First-principles data

InAlO₃ (101̄0) surface in P6₃/mmc, film 8.5 angstroms in thickness by GGA-PBEsol => E_vac − E_CBM 4.40 eV
zinc-blende cadmium selenide, Se_Cd[0] center, in the selenium-rich limit, using a cell of 32 atoms by SevenNet-l3i5 (machine-learned potential) => formation energy 1.10 eV
Ga₂AlN₃ in Cm, Va_Ga[0] center (site 4 of 4), 24 atoms per supercell, pure elements as reference by GGA-PBE (remark: doubtful: it includes the strain energy of another functional's geometry) => formation energy 7.16 eV
bismuth arsenide in R3m, Va_As[0] center, in the arsenic-rich limit, using a cell of 32 atoms by LDA (remark: doubtful: it includes the strain energy of another functional's geometry) => formation energy 1.54 eV